DFT results

YInAl2N4 (I-4), neutral yttrium monovacancy, 40-atom cell | hybrid DFT (HSE06) | calculated electronic gap between occupied and empty levels 0.822 eV | net spin magnetic moment per cell 3 μB | maximum atom-resolved spin moment 0.471 μB